DFT results

WC run on Cu5Ni2 (space group C2/m) finished: D(E) averaged from about 0.2 eV below to about 0.2 eV above EF = 0.533 states/eV per atom
DFT-LDA run on Ge3As4 (space group P-43m), neutral point defect V_Ge, 28-atom cell, Ge-rich finished: formation energy E_f = 0.81 eV
PET-OMAD-S (machine-learned potential) run on ordered Ta0.2Nb0.8N (space group Amm2) finished: GH = 191.0 GPa, Hill Young's modulus EH = 472.6 GPa, Hill-averaged Poisson ratio = 0.237
r²SCAN+rVV10 run on Ni4HfAs2, (001)-cut slab, about 8 Å thick (on the ordered crystal's own axes), with Pt for the outermost Ni finished: work function φ = 5.06 eV